Simulation summary

With PBEsol, we obtain for a two-dimensional structure of InSb₃Te₆ (on the lattice of BiSb3Te6) a calculated band gap of 0.29 eV.

In the lab, unstrained AlCu (body-centered orthorhombic) shows a band gap of 0 eV (metallic, no gap). With PBE, we obtain for AlCu (R3̄m) (-0.5% biaxial strain in the (10-10) plane) a calculated band gap of 0.00 eV.